First-principles data

| Formula | Case | Functional | Remark | Adsorbate binding energy E$_{b}$ (more negative = stronger binding) [eV] |
|---|---|---|---|---|
| benzotriazole adsorbed on dried amorphous SiO2, with strained, exposed Si and 1.4 free OH per nm² | coverage 0.69 per nm², intact | ωB97M-V//r2SCAN+rVV10 | the same calculation in r2SCAN+rVV10 missed its lab check; one small patch, and a learned potential made the glass; the surface is metastable, as it has a lower form | -1.72 |
| HF on Si(100)(2×1) with a single OH and a single H on each dimer, the OH groups aligned on one side of the row | associative (non-dissociative) adsorption at 0.85 nm⁻² | CCSD(T)-corrected RPA+rSE//r2SCAN+rVV10 | not checked against measurements | -0.64 |
| SiMe4 adsorbed on bare α-Al2O3(0001) | associative (non-dissociative) adsorption at 0.73 nm⁻² | rev-vdW-DF2//r2SCAN+rVV10 | not checked against measurements | -0.66 |